DFT results

Σ9 (221)[1-10] symmetric tilt grain boundary in bcc Mo
functional: RPBE
remark: not checked against measurements
work of separation into two free surfaces: 3.72 J/m2

rock-salt titanium mononitride, Ni_{Ti}
functional: DFT (PBEsol)
remark: not checked against measurements
minimum principal component of the elastic dipole tensor (positive = expansive): 0.4 eV
middle principal value of the elastic dipole tensor Pij (positive = expands the crystal): 0.4 eV
maximum eigenvalue of the elastic dipole tensor Pij (positive = expansive): 3.4 eV

W(110): H2O2* → 2 OH*
functional: RPBE//rev-vdW-DF2
remark: no saddle, as the path falls straight to the products; a reactant or product has no intact minimum
maximum energy along the proposed reaction path, relative to the gas-phase reactant: -1.68 eV

amorphous ternary oxide containing indium and zinc in a mole ratio of 5 to 1, O atom (bonded to 3 In and 1 Zn; 2.79 Å from the defect) at an O vacancy holding two H (charge 0; as two H on metals; the missing O was bonded to 4 In and 1 Zn; nearest metals Zn at 1.7 Å, In at 2.4 Å, In at 2.6 Å, In at 2.7 Å and In at 2.7 Å)
functional: DFT (r2SCAN)
remark: such values missed their lab check; a learned potential made the glass
¹⁷O quadrupole coupling constant (C_Q): -1.93 MHz
quadrupolar asymmetry parameter ηQ: 0.44

adsorbed N2 on amorphous HfO2 at an OH coverage of 6.7 groups per nm², coverage 0.84 per nm², intact
functional: r2SCAN+rVV10
remark: not checked against measurements; one small patch, and a learned potential made the glass
adsorption energy E_ads (negative = exothermic): -0.31 eV

Al2O3(0001) (α phase, bare surface), band of the Si-O stretch of O bonded to three Al and Si (mixed with the skeletal bend at Al bonded to six O; symmetric Al-O stretch of O bonded to three Al and Si; one mode per cell) at the reacting site after the step SiMe3(NMe2) → SiMe3* + NMe2*, 1.4 nm² cell
functional: r2SCAN+rVV10
remark: the product may have lower forms
⟨d⟩ of the stretching bonds: 1.769 Å
k∥ (Cartesian, interatomic, along the bond): 9.1 eV/Å²

otherwise H-saturated Si(110) surface, gain peak (mostly the Si-H stretch of SiH2 bonded to two Si) in the infrared difference spectrum (after less before, reacting groups only, field normal to the surface, 20 cm-1 line width) of the step Si2H6(g) → Si2H5* + H* (at two bonded surface atoms (bare Si and bare Si)), 1.3 nm² cell
functional: r2SCAN+rVV10
remark: not checked against measurements; this method's intensities are noisy on Si and Ge, and weak ones by twofold or more; the product may have lower forms
IR intensity gain per cell, expressed as a single line of equal peak height: 8.7 km/mol

pair of neutral Cs and La atoms in vacuum, lowest electronic state found, relative to the separate atoms
functional: scalar-relativistic CCSD(T)
remark: not checked against measurements
interatomic potential at 2.6 Å: 1.355 eV
interatomic potential at 3 Å: 0.021 eV
interatomic potential at 3.25 Å: -0.259 eV

Rh/Ti/Rh trilayer of fcc Rh(111) and hcp Ti(0001), the Ti being 7 atomic planes thick, listed from the bottom up, matched at 16:13:16 surface cells, strained by up to 1%, each crystal's close-packed rows turned from the last one's by 14° then 14°, the two leads twinned
functional: LAK + Landauer transport
remark: the same calculation in r2SCAN missed its lab check on sharp joins of pure metals; an idealized interface
RA product: 4.06 fΩ m²
mean probability of electron backscattering at the interface: 90.1 %
Landauer conductance divided by cross-sectional area: 0.2218 ×10¹⁵ S/m²

amorphous TiO2 with 4.1 OH/nm², reaction O-[C3H9Si]* + Ru(EtCp)2 → O-Ru(EtCp)* + [C3H9Si]EtCp (Ru(EtCp)2 = bis(ethylcyclopentadienyl)ruthenium) at a full inhibitor layer of (dimethylamino)trimethylsilane (bound by SiMe3(NMe2) + H* → SiC3H9* + C2H7N; 3.4 per nm²), 1.46 nm² cell
functional: optB88-vdW//r2SCAN+rVV10
remark: not checked against measurements; a higher saddle may lie on the way; one patch of a glass that a learned potential made
ETS relative to the separated reactants: 3.00 eV
ΔE‡ (from the adsorbed state): 3.97 eV

substrate-free ZrO2 film with a thickness of 6 cation layers, cut parallel to the (001) plane of the polar Pca21 crystal, polar axis c, at +1.5% biaxial strain, with 1 × (OH⁻ added on the positive face and H⁺ added on the negative face) per 27 Å² cell
functional: r2SCAN+rVV10
remark: not checked against measurements
average bond distance in metal layer 1 counting from the positively polarised surface: 2.099 Å
average bond distance in metal layer 2 counting from the positively polarised surface: 2.165 Å
average bond distance in metal layer 3 counting from the positively polarised surface: 2.161 Å
average bond distance in metal layer 4 counting from the positively polarised surface: 2.161 Å
average bond distance in metal layer 5 counting from the positively polarised surface: 2.155 Å
average bond distance in metal layer 6 counting from the positively polarised surface: 2.119 Å

amorphous ternary oxide containing gallium and zinc in a mole ratio of 1 to 1, Ga atom (neighbours O at 1.82, 1.92 and 1.92 Å; nearest metal Zn at 3.06 Å; 1.77 Å from the defect) with the most spin in its sphere at an O vacancy (charge +1; the missing O was bonded to 2 Ga and 1 Zn; nearest metals Ga at 1.8 Å, Zn at 2.2 Å, Ga at 2.9 Å, Zn at 2.9 Å and Ga at 3.2 Å)
functional: DFT (r2SCAN)
remark: a learned potential made the glass; this form is never the stable one in HSE06
integrated s spin density within the atom's PAW sphere: 0.139 electrons
atomic p spin population (PAW sphere): 0.125 electrons
spin-up minus spin-down d occupation in the atom's PAW sphere: 0.001 electrons

Cu (Fm-3m), Mn-H pair (Mn on Cu's site and interstitial H), 108-site supercell, 3.13 Å apart, sharing 3 host neighbours, H beside 6 Cu
functional: RPBE on rescaled r2SCAN geometries
remark: not checked against measurements
pair binding energy (positive when binding is favorable): -0.028 eV

Gd_Hf at the 180° domain wall on (110) in polar orthorhombic Hf0.5Zr0.5O2 (space group Pca2_1), with the tetragonal pattern reversed and the polar layers in register, cations ordered in planes that alternate along c, charge -1, defect at (0.5, 0.5, 0) of the non-polar parent's cell, one defect per 74 Å² of wall
functional: PBEsol on r2SCAN+rVV10 geometries
remark: not checked against measurements; uncorrected for its images' field, which can attract the wall
defect-to-DW binding energy (positive means attraction): 0.142 eV
absolute value of the defect energy difference between the two domains: 0.000 eV

the reaction CH3NH2* → CH2NH2* + H* on Al-terminated RuAl(100)
functional: harmonic transition-state theory on rev-vdW-DF2
remark: this method missed its lab check on barriers
lg(k_rev/s⁻¹) at 300 °C, site-normalised, unit coverages: 0.6
log10 of the reactive sticking probability at 300 °C: -6.7

amorphous ternary oxide containing indium and zinc in a mole ratio of 1 to 5, O atom (neighbours Zn at 1.92 Å (which has 4 O), Zn at 1.98 Å (4 O), In at 2.06 Å (5 O); 2.48 Å from the defect) at interstitial H (charge 0; as H on metal; nearest metals Zn at 1.7 Å, Zn at 1.7 Å, Zn at 2.4 Å, Zn at 2.5 Å and Zn at 2.9 Å)
functional: LAK on r2SCAN geometries
remark: a learned potential made the glass; the structure isn't a minimum in HSE06; this form is never the stable one in HSE06
contact hyperfine parameter for O-17: -33.7 MHz
¹⁷O hyperfine principal value (smallest in magnitude): -13.6 MHz
¹⁷O hyperfine principal value (intermediate in magnitude): -14.0 MHz
principal value of A(¹⁷O) with the largest magnitude: -73.5 MHz